tetragonal ordered AlSb0.5As0.5 (P-4m2), cobalt atom occupying an aluminum lattice site (Co_Al), an ordered alloy | r2SCAN+rVV10 | unpaired electrons (charge 0): 2 | unpaired electrons (charge -1): 3 | local moment on the Co atom (charge 0, in its PAW sphere): 1.96 μB | local moment on the Co atom (charge -1, in its PAW sphere): 2.21 μB
inward diffusive transport of nitrogen at the stepped (211)-oriented Rh surface, the most weakly bound atom of an adsorbed layer of 9.9 N atoms/nm² (7 per cell), with the others left on the surface, from its most stable site on the surface to that up to 2.15 Å deep | rev-vdW-DF2 (remark: not checked against measurements; metastable, as a structure with two adatoms bonded lies lower; a whole plane shifted sideways, so it may depend on the slab's size) | overall barrier (without zero-point energy): 0.83 eV | zero-point correction to the barrier: -0.03 eV | rate prefactor (300 °C): 8.5e+12 s⁻¹
gaseous IrCp(C2H4)2, name: (cyclopentadienyl)bis(ethylene)iridium | G0W0@ωB97X-D3(BJ)//ωB97X-D3(BJ) (remark: not checked against measurements) | binding energy of occupied level 1 (counted from the highest, with levels of like energy grouped): 7.6 eV | binding energy of occupied level 2 (counted from the highest, with levels of like energy grouped): 7.8 eV | binding energy of occupied level 3 (counted from the highest, with levels of like energy grouped): 8.1 eV | binding energy of occupied level 4 (counted from the highest, with levels of like energy grouped): 9.1 eV | binding energy of occupied level 5 (counted from the highest, with levels of like energy grouped): 9.1 eV | binding energy of occupied level 6 (counted from the highest, with levels of like energy grouped): 10.5 eV
the aqueous conversion of [InBr2(H2O)4]⁺ (octahedral, singlet) to [InBr2(H2O)5]⁺ (pentagonal bipyramidal, singlet), balanced by liquid water | ωB97M-V/SMD//B3LYP-D4 with no outer waters (remark: not checked against measurements) | standard Gibbs energy change at 25 °C: 24.2 kJ/mol
adsorbate-free Ir(111) surface, ordered monolayer of the amine C10H6F17N (R-NH2 → RNH2*, R = 1H,1H,2H,2H-perfluorodecyl) | r2SCAN+rVV10 on rev-vdW-DF2 geometries (remark: not checked against measurements; a thicker slab probably binds a little more strongly; a small difference, which magnifies errors) | reaction energy per added molecule (on going from 2.24 to 2.62 per nm², negative if favourable): -2.3 eV | reaction energy per added molecule (on going from 2.62 to 3.14 per nm², negative if favourable): -1.6 eV
glassy In2O3, In atom (with a share of the trapped electrons; neighbours O at 2.12, 2.19, 2.26, 2.36 and 2.52 Å; nearest metal In at 3.26 Å; 2.86 Å from the defect) at interstitial H (charge -1; as a hydroxyl; nearest metals In at 2.5 Å, In at 2.7 Å, In at 2.9 Å, In at 2.9 Å and In at 3.1 Å) | LAK on r2SCAN geometries (remark: such values missed their lab check, which had only other elements; a learned potential made the glass; the structure isn't a minimum in HSE06; it may ionize in a larger cell; metals trap two of the electrons, and in HSE06 such forms are almost never as stable as charge +1) | quadrupole coupling C_Q of ¹¹⁵In: -203 MHz | field-gradient asymmetry η: 0.17
cubic Ni3Al (Pm-3m), I_i migration, at rest I takes a site of Al and pushes that atom out | r2SCAN+rVV10 on rescaled r2SCAN geometries (remark: not checked against measurements; run without spin, though r2SCAN would give the crystal moments; the lowest interstitial has a host atom off its site, which may take a high barrier to reach; in the undisturbed crystal it would dissolve less, bind to vacancies much more strongly and perhaps move faster; the small cell strains the interstitial, raising its energy; the small cell strains the saddle, raising its energy; reaching this path from the most stable site may cost more) | migration barrier for diffusion in three dimensions (without zero-point energy): 1.35 eV | migration barrier for diffusion in three dimensions (with zero-point energy from r2SCAN): 1.34 eV
ordered Hf0.5Zr0.5O2 (Pc), tantalum-strontium pair (Ta_Hf–Sr_Hf), polar orthorhombic phase, Hf and Zr in alternate (001) planes, charge 0, spin 1/2, about C1 symmetry, nucleus: Zr with 7 O at 2.03 to 2.29 Å, 4.01 Å from the atom with the most spin | r2SCAN on HSE06 geometries (remark: this charge is never the stable one; the isotropic part lacks core polarization; in a test radical the isotropic part was over 25% off the all-electron value) | axial ⁹¹Zr hyperfine coupling b (A∥ = a + 2b): -5.49 MHz
Si, zinc-selenium pair (Zn_Si–Se_Si), in its lowest form at each charge | r2SCAN | lowest principal value of the elastic dipole (positive if it expands the crystal) (charge +1, Fermi level at the valence band top): -0.6 eV | middle principal value of the elastic dipole (positive if it expands the crystal) (charge +1, Fermi level at the valence band top): 6.0 eV | highest principal value of the elastic dipole (positive if it expands the crystal) (charge +1, Fermi level at the valence band top): 6.5 eV
SiF3–OSiH3 + H3O⁺(aq) (Si–O acid hydrolysis, SiO2 cluster model), 6 further explicit waters, etchant at 1 mol/L, associative path | B3LYP-D4/C-PCM (remark: this method missed its lab check; rough, as its top isn't a saddle; probably too high, as the hydronium must stay beside the bond) | Gibbs energy rise at 25 °C (between the two points that set ωB97M-V's barrier): 42.6 kJ/mol
wurtzite GaN (P63mc), Ca on Ga's site next to Ca on Ga's site, in its lowest form at each charge | r2SCAN (remark: the pair may not be bound; not checked against measurements) | relaxation volume (charge -2, Fermi level at the valence band top): 22.4 Å³ | relaxation volume (charge -2, Fermi level at the conduction band bottom): 11.0 Å³ | slope of the formation energy with tensile biaxial strain in the (001) plane (charge -2, Fermi level at the valence band top): -463 meV/% | slope of the formation energy with tensile strain under uniaxial stress along [100] (charge -2, Fermi level at the valence band top, minimum over orientations): -158 meV/% | slope of the formation energy with tensile strain under uniaxial stress along [100] (charge -2, Fermi level at the valence band top, maximum over orientations): -155 meV/%
Al(C2H5)(OH)2 + H2O → Al(OH)3 + C2H6 (gas-phase protonolysis) | transition-state theory with Eckart tunneling on ωB97M-V//ωB97X-D3(BJ) (remark: this method missed its lab check on rates) | log10 of the rate constant in cm³ molecule⁻¹ s⁻¹ (100 °C, high-pressure limit): -13.4 | log10 of the rate constant in cm³ molecule⁻¹ s⁻¹ (200 °C, high-pressure limit): -13.4 | log10 of the rate constant in cm³ molecule⁻¹ s⁻¹ (300 °C, high-pressure limit): -13.3 | log10 of the rate constant in cm³ molecule⁻¹ s⁻¹ (400 °C, high-pressure limit): -13.2